When elpasolite Rb$_2$KVF$_6$ (under uniaxial strain of -2.4% in the [111] direction) is calculated with GGA-PBEsol, the computed bandgap is 0.0 eV.
We ran GGA-PBE on Mn$_6$Pt$_5$Cu (Pmmm) (ε$_{biax}$ = -1.6% in the (010) plane) and found that its computed bandgap is 0.0 eV.
When CdZnS$_2$ (P3m1) is calculated with HSE06@PBE, the computed bandgap is 2.4 eV.
When Sc2InAlN4 (C2/m) is calculated with GGA-PBEsol, the computed bandgap is 1.6 eV.